DFT results

ωB97M-V//r2SCAN+rVV10 run on OH on am-SiO2 with a surface Si-CH3 concentration of 4.1×10¹⁴ cm⁻², coverage 0.69 per nm², reacted: its O on 1 Si, CH3 came loose from the slab, and in the surface 1 Si-C bond opened (remark: not checked against measurements; one small patch, and a learned potential made the glass; other products may be lower) finished: reactive adsorption energy from the gas (negative if exothermic) = -2.37 eV
rev-vdW-DF2//r2SCAN+rVV10 run on AlMe2(OiPr) adsorbed on bare Si(100), with buckled dimers (p(2×2)), coverage 0.85 per nm², reacted: split into AlC4H10O (on Si) and CH3 (on Si), 1 Al-C bond opened (remark: the same calculation in r2SCAN+rVV10 missed its lab check; counts from the monomer, though the vapour can be largely dimers; other products may be lower) finished: reactive adsorption energy from the gas (negative if exothermic) = -3.20 eV